DFT results

Q: What does HSE give for the point defect S_P (site 1 of 2) in As2 In3 P1 (Pm) (1 in 4) (remark: doubtful: it includes the strain energy of another functional's geometry)?
A: The substitution energy is 0.27 eV.

Experimentally, undoped PtS2 (P-3m1) has a band gap of 0.95 eV.
Task: estimate the HSE06+D3(BJ) result for a vanadium dopant on a Pt site in 1T-PtS2 (11.1% V) (remark: doubtful: the moment doesn't fit the electron count, so bands are partly filled on this k-mesh).
Answer: calculated widest gap near the Fermi level 0.757 eV, calculated gap between filled and empty levels 0.000 eV, net spin moment of the cell 1.991 μB and largest spin moment on one atom 1.833 μB